Calculated properties

Crystal & Space group & System & Theory & Remark & Result \\
\hline
rutile-structured TiO₂ & - & 0% biaxially strained (001) layer, P42/mnm symmetry, axes in the ideal rutile setting, a ≤ b & PBEsol on r²SCAN+rVV10 geometries & this method missed its lab check & electronic contribution to the permittivity along a 7.40; relative permittivity at optical frequencies for E ∥ b 7.40; optical-frequency dielectric constant for E ∥ c 8.86 \\
oxygen vacancy in a TaN(001)/a-HfO₂/TaN(001) electrode stack & - & within the amorphous HfO₂ layer, d = 3.8 Å from the electrode's outermost plane, interface 1, 3 Hf neighbours, 8.0×10¹³ cm^-2 & HSE06 & one site in one model & ΔN_Bader of the electrode due to the defect (positive for electrons gained) 0.01; shortest Hf···Hf distance across the vacancy site 3.09 Å \\
surface reaction CoCl₂(ads) + BH₂(ads) → CoCl(ads) + BH₂Cl(ads) on Co(0001) & - & - & rev-vdW-DF2 & this method puts whole depositions too far uphill & reaction energy for separately adsorbed reactants and products 0.31 eV \\
interstitial Cd in a-SiN:H with 20 at.% H & - & net charge 0, mean of per-cell minimum-energy sites & r²SCAN & not checked against measurements; the glass is a bond-switching model; the glass settled further in some cells & E_sol (ref. bulk Cd) 1.25 eV; solution energy relative to a free Cd atom 0.18 eV \\
CaCu₄In & #216 & - & r²SCAN & not checked against measurements & square of the Drude plasma energy, (ħω_p)² 26.5 eV² \\
gas-phase ion-pair formation e⁻ + tmeda → (CH3)2NCHCH2N(CH3)2⁺ + H⁻ + e⁻ & - & parent molecule: tetramethylethylenediamine & ωB97M-V//ωB97X-D3(BJ) & not checked against measurements & thermochemical reaction threshold ΔE(0 K) 8.12 eV \\
reactant complex of the gas-phase ligand exchange Ru(dmpd)2 + Al(CH3)3 → Ru(dmpd)(CH3) + Al(dmpd)(CH3)2 & - & singlet; dmpd: 2,4-dimethylpentadienyl & PW6B95-D3(BJ)//ωB97X-D3(BJ) & not checked against measurements & relative enthalpy at 298 K (vs. separated reactants) -33.6 kJ mol⁻¹ \\
gas-phase dissociation InH(OiPr)⁺ → In(OiPr)⁺ + H & - & - & ωB97M-V//ωB97X-D3(BJ) & not checked against measurements & dissociation energy (T = 0 K) 2.40 eV \\
HNMe2 adsorbed on α-quartz SiO2(0001) with 9.7 geminal silanols per nm² & - & molecular adsorbate, areal density 0.70 nm⁻² & RPBE-D3//r²SCAN+rVV10 & the same calculation in r2SCAN+rVV10 missed its lab check & energy of adsorption, negative when adsorption is favorable -0.72 eV \\
gaseous IrHF & - & name: fluorohydridoiridium & ωB97X-D3(BJ) & a ground state's spin is unsure & ZPE 0.221 eV \\
gas-phase reaction Zn(acac)2(NH2Me) → Zn(acac)2 + MeNH2 & - & acac: acetylacetonato & PBE0-D3(BJ) & - & initial-state Zn-N bond length for the ligand that is lost 2.109 Å; total WMBO to the leaving ligand 0.20; reciprocal of the compliance constant of the bond that breaks 78 N/m; q_Bader(LG), reactant (LG = leaving group) 0.13 e; vertical bond dissociation energy, electronic energy only 111 kJ mol⁻¹ \\
beta-Ga₂O₃ & - & C_O–N_O center, charge 0, spin 1/2, on the O site with 3 Ga at a mean 1.87 Å and the O site with 3 Ga at a mean 1.87 Å, about Cs symmetry, nucleus: N with 1 C at 1.43 Å and 3 Ga at 1.97 to 2.06 Å, part of the defect, 1.43 Å from the atom with the most spin & DD-PBE0 on HSE06 geometries & this charge is never the stable one & a_iso(¹⁴N) 3.23 MHz; dipolar hyperfine coupling T of ¹⁴N (A∥ = A_iso + 2T) 7.87 MHz; integrated spin magnetization in the atom's Voronoi volume 0.144 electrons \\
gaseous TMCTS & - & name: 2,4,6,8-tetramethylcyclotetrasiloxane & ωB97M-V without VV10//ωB97X-D3(BJ) & - & dipole moment μ 0.97 D; mean static electronic polarizability volume α′ 22.2 Å³ \\
α-Al2O3 & R-3c & P on O's site, net spin 0 μB at charge +3 and 1 μB at charge +2, in a metastable form at charge +3 & DD-r²SCAN & it has rearranged away from the named sites; one charge is never the lowest (negative U) & transition level ε(+3/+2) measured from the VBM 4.24 eV; transition level ε(+3/+2) measured down from the CBM 5.90 eV \\
OH-covered bixbyite-type Y₂O₃(111) with 3.1 nm⁻² bridge-bonded OH, after one-for-one Cl-for-OH exchange of 2.1 OH nm⁻² & - & reaction OH(surface) + 1/2 Cl2(g) → Cl(surface) + 1/2 O2(g) + 1/2 H2(g), periodic surface cell, 1.94 nm² in area & r²SCAN+rVV10 & not checked against measurements & avg. reaction energy, zero to current coverage 0.60 eV \\
beta-Si3N4 & P63/m & interstitial Fe, net spin 2 μB at charge 0 and 3 μB at charge -1, in a metastable form at charge -1 & r²SCAN & this method missed its lab check & transition level ε(0/-1) measured from the VBM 4.66 eV; transition level ε(0/-1) measured down from the CBM 0.33 eV \\
the reaction Al(CH3)3* → Al(CH3)2* + CH3* on Al/Ni-terminated NiAl(110) precovered with 1.8 (Cp) per nm² & - & 1.64 nm² cell & harmonic transition-state theory on r²SCAN+rVV10//rev-vdW-DF2 & the same calculation in rev-vdW-DF2 missed its lab check on clean surfaces' barriers; may be too fast, as any rise to the separated fragments isn't counted & log10 of the forward rate constant in s⁻¹ at 200 °C 12.7; log10 of the forward rate constant in s⁻¹ at 300 °C 12.6; log10 of the forward rate constant in s⁻¹ at 400 °C 12.6; decadic logarithm of the reactive sticking coefficient at 300 °C in the absence of blocking by the layer 0.0 \\
gaseous GeMe3(O2CH) & - & name: (formato)trimethylgermane & ωB97X-D3(BJ) & - & ZPE 3.667 eV \\
5-layer stack of WS2 in AbA BcB CbC BcB CbC stacking & - & stacking notation starts at the bottom, capitals mark anions & HSE06 on r²SCAN+rVV10 geometries & not checked against measurements & E_CBM at K w.r.t. the vacuum above the top surface -3.848 eV; fraction of the CBM state localized on layer 1 from the bottom 100 %; fraction of the CBM state localized on layer 2 from the bottom 0.00 %; fraction of the CBM state localized on layer 3 from the bottom 0.00 %; fraction of the CBM state localized on layer 4 from the bottom 0.00 %; fraction of the CBM state localized on layer 5 from the bottom 0.00 % \\
Al₃Sc & #221 & free-standing (100) slab, 0.61 nm thick,, 3-atomic-layer slab, Al termination on both surfaces, ordered F overlayer adsorbed on the upper one at a coverage of 6 atoms/nm², 300 K, current ∥ [010] & RPBE on rescaled r²SCAN geometries & not checked against measurements & ballistic Landauer conductance per unit width at μ − E_F = -0.2 eV 5.05 G₀/nm; ballistic Landauer conductance per unit width at μ − E_F = -0.1 eV 5.06 G₀/nm; ballistic Landauer conductance per unit width at μ − E_F = +0.1 eV 5.54 G₀/nm; ballistic Landauer conductance per unit width at μ − E_F = +0.2 eV 5.24 G₀/nm \\
amorphous InGaZnO4 of low density (5.53 g/cm³) & - & O atom (bonded to 2 Ga and 1 Zn; 2.88 Å from the defect) at an O vacancy holding two H (charge 0; as two H on metals; the missing O was bonded to 1 In and 2 Ga; nearest metals Ga at 1.6 Å, In at 2.2 Å, Ga at 2.5 Å, Zn at 2.9 Å and Ga at 3.6 Å) & r²SCAN & not checked against measurements; a learned potential made the glass; with the core hole its sign may differ & O 1s XPS binding energy shift (initial-state approximation) referenced to the mean of all O sites in the defect-free film 0.27 eV; initial-state contribution to the O 1s binding energy shift, referenced to the same atom with no defect present -0.04 eV \\
adsorbed SiF₂ on unpassivated Si(100) with a p(2×2) buckled-dimer reconstruction & - & molecular adsorbate, areal density 0.85 nm⁻² & HSE06-D3//r²SCAN+rVV10 & the same calculation in r2SCAN+rVV10 missed its lab check & energy of adsorption, negative when adsorption is favorable -2.35 eV \\
bare Mo(110) surface & - & reaction MoO2(acac)2 → MoO(acac)2* + O* (MoO2(acac)2 = bis(acetylacetonato)dioxomolybdenum) at a full inhibitor layer of acetylacetone (enol) (bound by Hacac → C5H7O2* + ½ H2; 3.3 per nm²), 1.54 nm² of surface per supercell & optB88-vdW//r²SCAN+rVV10 & not checked against measurements; the inhibitors move aside, over an unknown barrier & adsorbed-product state energy with respect to the isolated reactants -0.42 eV \\
CaRu₂As₂ & #139 & DFT-r2SCAN optimised crystal structure & HSE06 + Boltzmann transport with a constant mean free path & not checked against measurements & orbital magnetoresistance with the field perpendicular to the current (three-axis average, field × mean free path = 100 T nm) 0.35 %; orbital magnetoresistance with the field perpendicular to the current (three-axis average, field × mean free path = 1000 T nm) 14 %; orbital Δρ_∥/ρ_0 averaged over three axes at Bℓ = 100 T·nm 0.14 %; orbital Δρ_∥/ρ_0 averaged over three axes at Bℓ = 1000 T·nm 5.2 % \\